Calculated properties

With ωB97M-V//ωB97X-D3(BJ), we obtain for the gas-phase electron–CF3OCF3 collision process yielding the CF3OCF2⁺ fragment ion, a neutral F atom and 2 free electrons (parent molecule: bis(trifluoromethyl) ether) a thermodynamic threshold (T = 0 K) of 13.45 eV.
Calculations on the reaction Zr* + 4 F* + 4 SiH4(g) → Zr vacancy + ZrH4(g) + 4 SiH3F(g) at a top Zr atom (originally bonded to 6 F) on β-ZrF4(100) (1.54 nm² cell) with ωB97M-V//r²SCAN+rVV10 (remark: r2SCAN+rVV10 missed its lab check on which materials etch) yield an overall reaction energy per removed atom of 8.26 eV.
Calculations on the reaction Hf(NO3)4 → HfN4O12* (with its ring open) at a full inhibitor layer of bis(dimethylamino)dimethylsilane (bound by SiMe2(NMe2)2 → SiC4H12N* + C2H6N*; 1.3 per nm²) on bare W(110) (1.48 nm² cell, gas at 10 Pa) with transition-state theory on r²SCAN+rVV10 (remark: not checked against measurements; a product has no bond to the surface, and might desorb; other bonds change too; the adsorbed precursor is ionized, so this holds only at about one per cell; with estimated vibrations) yield a log10(net TOF / s⁻¹) at 150 °C, without competing reactions of 4.1, a log10(net TOF / s⁻¹) at 250 °C, without competing reactions of 4.0 and a log10(net TOF / s⁻¹) at 350 °C, without competing reactions of 4.0.
With ωB97M-V//ωB97X-D3(BJ), we obtain for gaseous HfCp2(NH2) (name: amidobis(cyclopentadienyl)hafnium) an energy change of the cation on relaxation from the neutral geometry of -0.07 eV.
With r²SCAN+rVV10, we obtain for the reaction SiMe3(NMe2) → SiMe3* + NMe2* (dissociative adsorption) on bare Cu2O(111) facet (1.24 nm² supercell) (remark: the reference surface relaxed to a lower form) a net Bader charge of the reacting Cu atom at the saddle point of 0.54 e, a net Bader charge of the reacting O atom at the saddle point of -1.30 e, a net Bader charge of the reacting Si atom at the saddle point of 2.96 e and a net Bader charge of the reacting N atom at the saddle point of -1.22 e.
With HSE06 (relaxed in HSE06), we obtain for H_i in a-In-Ga-Zn-O (In:Ga:Zn = 3:1:2) (average over sites) (remark: a learned potential made the glass; not checked against measurements; leaves out levels buried in the valence band, so may be too shallow; some of its traps are shallow in r2SCAN, and may ionise in a larger cell) a filled Kohn-Sham defect level relative to the conduction band minimum (charge -1, as a hydroxyl beside two trapped electrons) of -0.74 eV.
Calculations on the reaction GeCl4(g) + H* → GeCl3* + HCl(g) (exchange with a surface group; the two bonds swap partners) at a surface Si atom on hydrogen-terminated Si(110) surface (cell area 1.25 nm²) with HSE06-D3(BJ)//r²SCAN+rVV10 with a ωB97M-V cluster correction (remark: not checked against measurements) yield an adsorption energy E_ads of the reactant (negative = exothermic) of -0.41 eV, a ΔE_rxn (separated reactants → separated products) of -0.07 eV, an energy of reaction with all products still adsorbed, relative to the isolated reactants of -0.30 eV and an energy required to desorb the gaseous product of 0.23 eV.
Calculations on the O self-interstitial in monoclinic Ga2O3 (charge -1, spin 1/2, about Ci symmetry, nucleus: Ga with 5 O at 1.86 to 2.00 Å, 2.0 Å from the atom with the most spin, mean of 2 alike) with HSE06 (remark: this charge is never the stable one; the isotropic part lacks core polarization) yield a ⁶⁹Ga principal hyperfine coupling constant (smallest in magnitude) of -78.9 MHz, a ⁶⁹Ga A-tensor eigenvalue of intermediate magnitude of -80.2 MHz and a largest-magnitude principal value of the ⁶⁹Ga hyperfine tensor of -83.8 MHz.
With PBE0-D3(BJ), we obtain for gaseous ZnMe a Zn-C bond distance, center to ligand of 2.005 angstrom, a q(Zn) of the central atom, IAO of 0.57 e and a q_Bader(Zn), central atom of 0.32 e.
Calculations on the reaction HCOOH* → HCOO* + H* on Ru(0001) precovered with 1.9 (EtCp) per nm² (1.59 nm² cell) with harmonic transition-state theory on rev-vdW-DF2 (remark: this method missed its lab check on clean surfaces' barriers) yield a log₁₀ of the forward rate constant kf (s⁻¹) at 200 °C of 13.0, a log₁₀ of the forward rate constant kf (s⁻¹) at 300 °C of 13.1, a log₁₀ of the forward rate constant kf (s⁻¹) at 400 °C of 13.1 and a log10 of the backward rate constant in site⁻¹ s⁻¹ at 300 °C and unit coverages of 1.5.
Calculations on the reaction Al(CH3CH(CH2)CH3)2(EtCp)* → Al(CH3CH(CH2)CH3)(EtCp)* + CH3CH(CH2)CH3* on Al-terminated RuAl(100) with optB88-vdW//rev-vdW-DF2 (remark: this method puts whole depositions too far uphill) yield a reaction energy with each species adsorbed separately of 0.02 eV.
Calculations on hydroxylated anatase TiO2(001), with 4.7 terminal OH per nm², after replacing 0.8 OH per nm² by Br (1.28 nm² supercell) with r²SCAN+rVV10 (remark: a rebuilt layer, which a real surface needn't reach) yield a vacuum level offset between the modified and unmodified surfaces (modified minus unmodified), referenced to the bulk-like region of the slab of 0.32 eV.
Calculations on an H atom (neighbours In at 1.73 Å (which has 3 O), In at 2.08 Å (5 O); nearest O at 2.40 and 2.80 Å) at an O vacancy holding one H (charge -1; as H on metal; the missing O was bonded to 3 In and 1 Zn; nearest metals Zn at 1.5 Å, Zn at 1.7 Å, Zn at 1.8 Å, Zn at 2.4 Å and Zn at 3.2 Å) in amorphous InGaZnO4 with r2SCAN (remark: such values missed their lab check, which had only other elements; a learned potential made the glass; metals trap two of the electrons, and in HSE06 such forms are almost never as stable as charge +1; includes a lasting rearrangement of the glass) yield a ²H C_Q of 0.075 MHz and an EFG asymmetry parameter η of 0.07.
With ωB97X-D3(BJ), we obtain for gaseous AlH2(OtBu)⁻ (doublet, anion of: (tert-butoxo)dihydridoaluminium) (remark: the ion is at best metastable) a Hirshfeld partial charge on aluminum of -0.06 e, a Hirshfeld net atomic charge of each hydrogen atom bonded only to the central aluminum atom of -0.24 e, a t-butoxide ligand charge (Hirshfeld) of -0.46 e, a Hirshfeld spin on Al of 0.80, a lowest net Hirshfeld spin on a single-atom hydrogen ligand of the aluminum center of 0.05 and a max. Hirshfeld spin on one terminal H atom at the central Al of 0.06.
With r²SCAN+rVV10, we obtain for ZrO2 + 3.12 at.% Ba (cation basis), orthorhombic Pbca, antipolar, with 1.56% of O sites empty to balance the dopant charge (epitaxially strained to the (001) plane of the polar phase at +1% biaxial strain, in its own lowest-energy orientation, single Zr31BaO63 SQS) (remark: not checked against measurements) a film energy relative to the polar orthorhombic phase (Pca2_1) film of -18.7 meV per formula unit.
Calculations on an As dopant on a Si site neighboring a Ga dopant on a Si site in alpha-quartz SiO2 (charge 0, atom: As with 4 O at 1.65 to 1.70 Å, part of the defect) with HSE06 ΔSCF on r²SCAN geometries (remark: such values missed their lab check) yield an As 3d BE shift referenced to the arsenic-on-silicon defect with charge +1 of -1.37 eV.